{"formula": "isolated slab with 6 metal-atom layers built from bulk P42/nmc ZrO2 in the (001) orientation", "case": "H2O adsorbed on both surfaces at 3 per 26 Å² each, indexed to lattice parameters 3.6, 3.6 and 5.2 Å", "xc": "PBEsol on r2SCAN+rVV10 geometries", "remark": "not checked against measurements; the film left that phase as it relaxed, and what it became depends on the search; some molecules are loosely bound and turn easily; sensitive to the arrangement of H", "size of the vacuum-level shift from one face to the other [eV]": 0.21}
{"formula": "a-InGaO (In:Ga = 1:5)", "case": "H atom (neighbours Ga at 1.69 Å (which has 4 O), In at 1.98 Å (5 O); nearest O at 2.54 and 2.57 Å) at an O vacancy holding one H (charge +1; as H on metal; the missing O was bonded to 1 In and 3 Ga; nearest metals Ga at 2.0 Å, In at 2.3 Å, Ga at 2.4 Å, Ga at 2.9 Å and In at 3.6 Å)", "xc": "HSE06 on r2SCAN geometries", "remark": "such values missed their lab check, which had only other elements; a learned potential made the glass", "²H quadrupole coupling constant C_Q [MHz]": 0.081, "quadrupolar asymmetry parameter ηQ": 0.03}
{"formula": "InGaZnO4 (amorphous)", "case": "O atom (bonded to 1 In and 2 Ga; 2.65 Å from the defect) at an O vacancy (charge 0; the missing O was bonded to 2 In, 1 Ga and 1 Zn; nearest metals In at 1.8 Å, Zn at 1.9 Å, Ga at 2.2 Å, In at 2.7 Å and Zn at 3.2 Å)", "xc": "HSE06 on r2SCAN geometries", "remark": "such values missed their lab check; a learned potential made the glass", "NQCC C_Q for ¹⁷O [MHz]": 6.10}
{"formula": "the reaction COH* → OH* + C* on Co(0001)", "xc": "r2SCAN+rVV10//rev-vdW-DF2", "remark": "not checked against measurements", "ΔE_rxn (species adsorbed separately) [eV]": -0.16}
{"formula": "Nb on Mo's site in free-standing monolayer MoSSe (Janus 2H)", "xc": "r2SCAN+rVV10", "remark": "such values missed their lab check", "E(+1/0) - E_VBM [eV]": -0.25, "E_CBM - E(+1/0) [eV]": 1.92, "absolute (+1/0) transition level (vacuum level = 0) [eV]": -6.13, "E(0/−1) - E_VBM [eV]": 0.52, "E_CBM - E(0/−1) [eV]": 1.15, "absolute (0/-1) transition level (vacuum level = 0) [eV]": -5.36}
{"formula": "Br-adsorbed RuAl(110) (θ = 16.0 Br/nm², initially adsorbate-free surface)", "case": "1.00 nm² slab cell", "xc": "r2SCAN+rVV10", "remark": "a rebuilt layer, which a real surface needn't reach; r2SCAN+rVV10's magnetism here may be an artefact", "N_broken (back bonds, per cell)": 12}
{"formula": "coincidence interface of Mo(110) with Si-terminated 3C-SiC(111)", "case": "6:5 heterointerface supercell, azimuthal angle 19.5°, misfit strain of 2.3% and 0.2% accommodated in SiC", "xc": "r²SCAN", "remark": "not checked against measurements; an idealized interface; its electronic or magnetic state is unsure", "work of cleaving inside the Mo, leaving its interfacial layer attached [J/m^2]": 5.89}
{"formula": "one additional N atom incorporated in an amorphous Ru50Ta50 matrix", "case": "mean of per-cell values, not corrected for tunneling", "xc": "PBEsol + harmonic transition-state theory on rescaled r2SCAN geometries and vibrations", "remark": "not checked against measurements; for H in metallic glasses such barriers are mostly above the measured ones; a learned potential made the glass; may be off by several orders of magnitude", "diffusion coefficient at 25 °C as log₁₀(D/(m²/s))": -35.7, "diffusion coefficient at 100 °C as log₁₀(D/(m²/s))": -29.8, "diffusion coefficient at 400 °C as log₁₀(D/(m²/s))": -19.5}
{"formula": "the 180° domain wall on (10-10) in wurtzite Al0.833Y0.083B0.083N", "case": "the zigzag inversion boundary IDB*, one random arrangement of 216 sites", "xc": "r2SCAN on r2SCAN+rVV10 geometries", "remark": "not checked against measurements; the walls aren't all flat", "EDW [mJ/m²]": 215, "mean ΔEDW,mig (flat wall, single step) [mJ/m²]": 547}
{"formula": "an extra Ru atom in amorphous GeSe2", "case": "charge +3, mean over cells' lowest sites", "xc": "r²SCAN", "remark": "this method missed its lab check; a learned potential made the glass; the guest binds to a flaw of the glass in some cells; charge or spin leaves the guest in some cells", "shortest interatomic distance from Ru [Å]": 2.38}
{"formula": "gaseous Hf(OMe)4⁻", "case": "doublet, anion of: tetramethoxohafnium", "xc": "ωB97X-D3(BJ)", "remark": "the ion is at best metastable", "stockholder (Hirshfeld) charge on Hf [e]": 0.50, "least positive Hirshfeld partial charge on a methoxide ligand [e]": -0.39, "highest sum of Hirshfeld atomic charges within one methoxide ligand [e]": -0.38, "unpaired spin population on hafnium from Hirshfeld analysis": 0.84, "minimum Hirshfeld spin population on a single methoxide ligand": 0.04, "highest single-ligand methoxide spin population (Hirshfeld analysis)": 0.05}
{"formula": "O vacancy in a stack of amorphous HfO2 sandwiched between TaN(001) electrodes", "case": "interface #2, 3.7 Å from the electrode's outermost atomic layer, in amorphous HfO2, CN = 3 (Hf), 8.0×10¹³/cm²", "xc": "r²SCAN", "remark": "one site in one model", "number of electrons the electrode gains from the defect, from Bader analysis": 0.00, "shortest Hf···Hf distance across the vacancy site [Å]": 3.17}
{"formula": "β-Si3N4(0001) with a mixed termination of Si-H at 6.0 nm⁻² and NH at 6.0 nm⁻²", "case": "HfCl4 adsorbed, 1.50 nm² slab cell, gas phase at 10 Pa", "xc": "transition-state theory on optB88-vdW//r2SCAN+rVV10", "remark": "not checked against measurements", "lg θeq for molecular adsorption at 250 °C, with no reactions considered": -6.1}
{"formula": "molybdenum (Mo)", "sg": "Im-3m", "case": "mixed 1/2⟨111⟩ dislocation (character angle 71°) with an Mo interstitial, dislocation with b = 1/2⟨111⟩ lying along ⟨111⟩ in the (110) slip plane, defect–image distance 8.1 Å along the line", "xc": "GGA-PBEsol", "lowest-energy site to core center distance [Å]": 1.7, "excess Voronoi volume of the lowest-energy site, evaluated in the undecorated dislocation core [%]": 10.6}
{"formula": "F on O's site in amorphous In-Ga-Zn oxide (In:Ga:Zn = 1:1:4)", "case": "at an O site originally bonded to Ga at 1.84 Å, Ga at 1.88 Å, Zn at 2.02 Å, Zn at 2.25 Å", "xc": "r²SCAN", "remark": "a learned potential made the glass; not checked against measurements; one site in one model; includes a lasting rearrangement of the glass", "reaction energy ΔE for V_O (charge 0) + ½F2 → filled site (charge +1) with EF at the conduction band minimum (negative if favourable) [eV]": -4.86, "reaction energy ΔE for V_O (charge +2) + ½F2 → filled site (charge +1) with EF at the conduction band minimum (negative if favourable) [eV]": -4.71}
{"formula": "interstitial H near the Ge(001)/GeO2 interface", "case": "4.2 Å into Ge from interface 1, 2 Ge bonds at q = +1, 1 Ge bonds at q = -1", "xc": "HSE", "remark": "one site in one model; its rebonding leaves an atom further out short of a bond; this method missed its lab check", "thermodynamic transition level ε(+1/-1) relative to the Ge valence band maximum [eV]": 0.35, "EC − Et (+1/-1, Ge) [eV]": 0.31, "thermodynamic charge-state transition energy (+1/-1) measured from the valence band top of amorphous GeO2 [eV]": 3.89, "EC − Et (+1/-1, a-GeO2) [eV]": 1.30}
{"formula": "β-gallium oxide", "case": "niobium substituting for gallium, charge +2, on the Ga site with 6 O at 1.94 to 2.07 Å, atom: O with 1 Nb at 1.90 Å and 2 Ga at 1.91 to 2.09 Å, 1.9 Å from the defect", "xc": "r²SCAN", "net Bader charge on O in the ground state [e]": -1.22, "defect-induced change in the Bader charge on oxygen [e]": 0.08}
{"formula": "a 2-atom Co cluster on bare TiN(100)", "case": "lowest flat-lying form", "xc": "r2SCAN+rVV10", "shortest Co-Co distance in the cluster [Å]": 2.22, "d_min(N_surf) [Å]": 1.82, "Σq_Bader over the cluster atoms [e]": -0.15, "Hirshfeld net spin population N↑ − N↓ of the cluster [μB]": 3.6, "adhesion energy from a single-point free-cluster reference at the supported geometry (positive if bound) [eV]": 3.77}
{"formula": "zincblende boron phosphide", "case": "germanium substituting for phosphorus, charge -1, defect conc. 1E20 cm-3, w/o free-carrier scattering", "xc": "PBEsol (partly with r2SCAN force constants) + T-matrix and Boltzmann transport", "remark": "the same calculation in r2SCAN missed its lab check on dopants that give free carriers", "phonon thermal conductivity at 300 K with the defect's mass mismatch but unchanged force constants [W/(m·K)]": 214, "κL (300 K, defect IFC perturbation only) [W/(m·K)]": 428}
{"formula": "perovskite-type PbTiO3", "case": "(001) epitaxial film at a biaxial misfit strain of -2%, P4mm phase", "xc": "r2SCAN+rVV10", "remark": "not checked against measurements", "deformation energy vs. the unstressed lattice [meV per formula unit]": 4.0, "mean biaxial stress (negative if compressive) [GPa]": 1.4}
{"formula": "a-GaZnO (Ga:Zn = 1:2)", "case": "O atom (neighbours Ga at 1.86 Å (which has 4 O), Zn at 1.97 Å (4 O), Zn at 2.01 Å (4 O), Zn at 2.34 Å (4 O); 1.54 Å from the defect) at an O vacancy (charge +2; the missing O was bonded to 2 Ga and 2 Zn; nearest metals Zn at 1.6 Å, Zn at 2.1 Å, Ga at 2.4 Å, Ga at 2.9 Å and Zn at 3.1 Å)", "xc": "r2SCAN ΔSCF", "remark": "not checked against measurements; a learned potential made the glass; includes a lasting rearrangement of the glass; without the cell's charged background, about 0.2 eV higher per unit of positive charge", "O 1s core-level shift (CLS) from the mean O binding energy in the pristine film [eV]": 0.63}
{"formula": "neutral Ti atom interacting with a neutral Pt atom in vacuum", "case": "lowest electronic state found, classical scattering, repulsive part of the potential, vs. center-of-mass energy", "xc": "scalar-relativistic PBE0", "remark": "not checked against measurements", "transport cross-section σtr at E = 100 eV [Å²]": 4.11, "transport cross-section σtr at E = 300 eV [Å²]": 2.69, "transport cross-section σtr at E = 1000 eV [Å²]": 1.54, "transport cross-section σtr at E = 3000 eV [Å²]": 0.833}
{"formula": "gas-phase dissociative electron attachment e⁻ + PH2(OSiMe3) → PH2 + OSiMe3⁻", "xc": "CCSD(T)//ωB97X-D3(BJ)", "remark": "not checked against measurements", "Eth (thermochemical, 0 K) [eV]": 0.94}
{"formula": "gas-phase dissociative electron attachment e⁻ + MoMeCl → MoCl⁻ + CH3", "xc": "B2GP-PLYP-D3(BJ)//ωB97X-D3(BJ)", "remark": "not checked against measurements; a ground state's spin is unsure", "Eth (thermochemical, 0 K) [eV]": 1.25}
{"formula": "amorphous Ga-Zn oxide (Ga:Zn = 5:1)", "case": "Ga atom (neighbours O at 1.82, 1.84, 1.89 and 1.90 Å; nearest metal Ga at 2.80 Å; 6.34 Å from the defect) at an O vacancy holding one H (charge 0; as H on metal; the missing O was bonded to 2 Ga and 2 Zn; nearest metals Zn at 1.8 Å, Ga at 1.9 Å, Zn at 2.2 Å, Ga at 2.3 Å and Ga at 3.2 Å)", "xc": "LAK on r2SCAN geometries", "remark": "a learned potential made the glass; this form is never the stable one in HSE06", "s-like net spin within the atom's PAW radius [electrons]": 0.002, "p-orbital spin population in the atom's PAW sphere [electrons]": 0.002, "atomic d spin population ρd within the PAW radius [electrons]": 0.001}
{"formula": "amorphous SiO2 surface with an OH density of 4.1 nm⁻²", "case": "reaction O-H* + Hf(NMe2)4 → O-Hf(NMe2)3* + HNMe2 (Hf(NMe2)4 = tetrakis(dimethylamido)hafnium) at a full inhibitor layer of trimethoxy(phenyl)silane (bound by SiPh(OMe)3 + H* → SiC8H11O2* + CH4O; 2.1 per nm²), less one molecule per cell,, 1.45 nm² slab cell, gas phase at 10 Pa", "xc": "transition-state theory on HSE06-D3(BJ)//r2SCAN+rVV10", "remark": "not checked against measurements; a higher saddle may lie on the way; an unconfirmed saddle; one patch of a glass that a learned potential made; the reference layer relaxed to a lower form; the slab has a lower form; with estimated vibrations", "Arrhenius activation energy of the surface reaction starting from the adsorbed state at 250 °C [eV]": 0.30, "decadic logarithm of the rate coefficient in s⁻¹ for reaction out of the adsorbed state at 250 °C": 7.9, "decadic logarithm of the reverse reaction rate constant, k in s⁻¹, at 250 °C": 0.0, "lg of the reactive collision probability at the surface at 250 °C": -1.3}
{"formula": "nickel (Ni)", "sg": "Fm-3m", "case": "foreign Au atom on the (111) crystal face, non-reconstructed (557) slab, (100)-type close-packed steps, terraces 12.0 Å across, Au_ad in a terrace hcp site, line density 1/(7.3 Å) parallel to the step", "xc": "GGA-PBEsol", "Δz above the unrelaxed top layer of the terrace [Å]": 2.01, "d_min(Au-Ni) [Å]": 2.49}
{"formula": "Ta in place of one Si atom 4.5 Å below the Si-terminated hexagonal MoSi2(10-11) surface", "xc": "RPBE on rescaled rev-vdW-DF2 geometries", "remark": "the same calculation in rev-vdW-DF2 missed its lab check on pure metals", "substitutional formation energy E_form (Ta supplied by solid tantalum, Si removed to solid silicon) [eV]": 1.70}
{"formula": "anatase titanium dioxide", "sg": "I4_1/amd", "case": "iron substituting for titanium, charge +1, spin 3/2, about D2d symmetry, nucleus: O with 3 Ti at 1.93 to 1.98 Å, 3.87 Å from the atom with the most spin, mean of 8 alike", "xc": "HSE", "remark": "a lower, rearranged state exists", "¹⁷O HFC principal value Aii (lowest in magnitude) [MHz]": 0.06, "principal component of A(¹⁷O) with the second-largest magnitude [MHz]": 0.13, "principal component of A(¹⁷O) with the largest absolute value [MHz]": -0.73, "core contribution to the ¹⁷O Fermi contact term [MHz]": 0.10}
{"formula": "gaseous Ru(CO)3(PMe3)", "case": "name: tricarbonyl(trimethylphosphine)ruthenium", "xc": "ωB97M-V//ωB97X-D3(BJ)", "weight of Ru-centered 4d orbitals in the vertical-ionization hole orbital [%]": 60, "weight of C-centered 2p orbitals in the vertical-ionization hole orbital [%]": 16, "weight of O-centered 2p orbitals in the vertical-ionization hole orbital [%]": 12, "weight of C-centered 2s orbitals in the vertical-ionization hole orbital [%]": 8, "root-mean-square radius of the orbital emptied on vertical ionisation [Å]": 1.7}
{"formula": "a-In–Ga–Zn–O with cation ratio In:Ga:Zn = 1:3:2", "case": "In atom (bonded to 5 O; 2.65 Å from the defect) at an O vacancy holding two H (charge +2; as one H on metal and a hydroxyl; the missing O was bonded to 2 In, 1 Ga and 1 Zn; nearest metals Ga at 1.7 Å, In at 2.2 Å, Zn at 2.6 Å, In at 2.7 Å and Ga at 3.7 Å)", "xc": "LAK on r2SCAN geometries", "remark": "such values missed their lab check, which had only other elements; a learned potential made the glass", "quadrupole coupling constant C_Q of ¹¹⁵In [MHz]": -422}
{"formula": "wurtzite aluminum nitride", "sg": "P6_3mc", "case": "magnesium-silicon pair (Mg(Al)–Si(Al)), most stable configuration of each charge state", "xc": "DD-r2SCAN", "remark": "not checked against measurements", "relaxation volume in charge state 0 [Å³]": 1.0, "slope of the defect formation energy versus biaxial strain in the (001) plane (tensile positive) for charge state 0 [meV/%]": -35, "strain sensitivity of the defect formation energy under [100] uniaxial tensile stress, signed minimum over orientations (q = 0) [meV/%]": -22, "strain sensitivity of the defect formation energy under [100] uniaxial tensile stress, signed maximum over orientations (q = 0) [meV/%]": -7}